Simulation summary

crystal	case	method	remark	shift of the electron barrier (positive if the effective work function rises) [eV]
N-for-O substitution in the TiN(001)/a-HfO2/TiN(001) stack	4.5 Å from the electrode's outer plane at interface 1, in the amorphous HfO2, at a site bonded to 3 Hf, 8.6×10¹³ per cm²	hybrid DFT (HSE06)	one site in one model; the defect moves or rebonds away from this site; includes a wider rearrangement of the stack; only its sign was checked against measurements	0.32
Ta vacancy in a stack of amorphous SiO2 between TaN(001) electrodes with 4.0 more O per nm²	in the electrode's outer plane at interface 1, at a site bonded to 5 N + 1 O, 8.0×10¹³ per cm²	LAK	one site in one model; includes another atom's leaving its site; only its sign was checked against measurements	-0.07
Hf in place of Mo in the Mo(110)/Al2O3 (amorphous)/Mo(110) heterostructure with a surplus of 6.2 O per nm²	in the electrode's outer plane at interface 1, at a site bonded to 6 Mo + 3 O, 8.9×10¹³ per cm²	LAK	one site in one model; only its sign was checked against measurements	-0.03